Computed values

With r2SCAN meta-GGA, we obtain for interstitial C near the interface of SiO2 on 4H-SiC(1-100) (1.1 Å into the amorphous SiO2 from interface 1, bonded to 1 C + 1 O at charge +2, bonded to 1 O + 2 Si at charge -2) (remark: one site in one model; one charge is only metastable; includes a wider rearrangement of the stack; the defect moves or rebonds away from this site; the same calculation in HSE06 missed its lab check) a (-1/-2) charge transition level above the VBM of 4H-SiC of 2.96 eV.